DFT results

Compound; Case; Theory; Remark; Stable charge with the Fermi level at the VBM of Si0.75Ge0.25 [e]; Stable charge with the Fermi level at the CBM of Si0.75Ge0.25 [e]
Si dangling bond (backed by three O) with added S near the interface of SiO2 on Si0.75Ge0.25(110) strained to Si; a-SiO2 side of interface 2, d = 4.3 Å; HISS; "one site in one model; shallow levels aren't counted; a lower structure may be missing"; 0.00; -1